Simulation summary

[PET-OMat-S+D3(BJ) (machine-learned potential)] HfSi5N8 [I-4]: lowest ω_opt(Γ) (< 0 if imaginary) = 67.46 cm-1
[MACE-MPA-0 (machine-learned potential)] tetragonal ZrHfSr2O6 [I4/m, No. 87]: lowest ω_opt(Γ) (< 0 if imaginary) = -85.00 cm-1
[r²SCAN] tetragonal PdTh2 [I4/mcm, No. 140]: lowest ω_opt(Γ) (< 0 if imaginary) = 60.42 cm-1
[MACE-MPA-0 (machine-learned potential)] monoclinic SnMg2SiN4 [Pc, No. 7]: lowest ω_opt(Γ) (< 0 if imaginary) = 126.9 cm-1
[EAM (force field)] tetragonal Al2Co [I4/mmm, No. 139]: lowest ω_opt(Γ) (< 0 if imaginary) = 192.3 cm-1
[GGA-PBEsol] cubic AlCoMnNb [F-43m, No. 216]: lowest ω_opt(Γ) (< 0 if imaginary) = 221.1 cm-1
[PET-OMAD-S (machine-learned potential)] SnCd6SeTe6 [Cm] (remark: doubtful): lowest ω_opt(Γ) (< 0 if imaginary) = 18.33 cm-1
[GGA-PBEsol] hexagonal InAs (indium arsenide) [P63mc, No. 186], on the lattice of InSb: lowest ω_opt(Γ) (< 0 if imaginary) = 47.33 cm-1
[GGA-PBEsol] nickeline (NiAs) [P63/mmc], at 2.5 GPa: lowest ω_opt(Γ) (< 0 if imaginary) = 133.9 cm-1
[r²SCAN] orthorhombic SnTi3O8 [Immm, No. 71] (remark: doubtful: two programs disagree under PBEsol): lowest ω_opt(Γ) (< 0 if imaginary) = -55.40 cm-1
[CHGNet 0.3.0 (machine-learned potential)] cubic cesium lead bromide, +2% uniaxial strain along [110], other dimensions held: lowest ω_opt(Γ) (< 0 if imaginary) = -28.05 cm-1
[GGA-PBEsol] rhombohedral Al3GaO6 [R3, No. 146]: lowest ω_opt(Γ) (< 0 if imaginary) = 213.6 cm-1, relative permittivity ε_r (electronic contribution, averaged over directions) = 3.519, orientationally averaged refractive index in the long-wavelength limit = 1.876, optical anisotropy Δn (n_e − n_o) = -0.016
[CHGNet 0.3.0 (machine-learned potential)] Al2AsSb [R3m], +2% biaxial strain in the (11-20) plane: lowest ω_opt(Γ) (< 0 if imaginary) = 53.35 cm-1
[GGA-PBEsol] hexagonal YAgO2 [P63/mmc, No. 194]: lowest ω_opt(Γ) (< 0 if imaginary) = 30.15 cm-1, relative permittivity ε_r (electronic contribution, averaged over directions) = 5.112, orientationally averaged refractive index in the long-wavelength limit = 2.261, optical anisotropy Δn (n_e − n_o) = -0.085
[Stillinger-Weber (force field)] Cd3HgSTe3 [P3m1]: lowest ω_opt(Γ) (< 0 if imaginary) = 33.90 cm-1
[GGA-PBEsol] CaTi2SnO6 [P4/mmm]: lowest ω_opt(Γ) (< 0 if imaginary) = -171.4 cm-1
[r²SCAN+D4] beta-GaS [P63/mmc]: lowest ω_opt(Γ) (< 0 if imaginary) = 22.05 cm-1
[PET-OMAD-S (machine-learned potential)] AlZn [P-6m2]: lowest ω_opt(Γ) (< 0 if imaginary) = 117.3 cm-1
[GGA-PBE] monoclinic AlInSc2N4 [C2/m, No. 12], +1.6% uniaxial strain along [100]: lowest ω_opt(Γ) (< 0 if imaginary) = 133.2 cm-1
[r²SCAN+rVV10] GeSb2Se4 [R3m]: lowest ω_opt(Γ) (< 0 if imaginary) = 36.80 cm-1
[r²SCAN] H2MnO2, sheet, +2% biaxial strain in its plane: lowest ω_opt(Γ) (< 0 if imaginary) = 209.1 cm-1
[SevenNet-l3i5+D3(BJ) (machine-learned potential)] InSbSTe2, isolated sheet: lowest ω_opt(Γ) (< 0 if imaginary) = 29.82 cm-1
[GGA-PBE] tetragonal PbGeC2 [P-4m2, No. 115], +2% uniaxial strain along [110]: lowest ω_opt(Γ) (< 0 if imaginary) = 125.0 cm-1
[GFN1-xTB (tight binding)] rhombohedral Si2GeSn [R3m, No. 160], +2.4% uniaxial strain along [1-100]: lowest ω_opt(Γ) (< 0 if imaginary) = 41.47 cm-1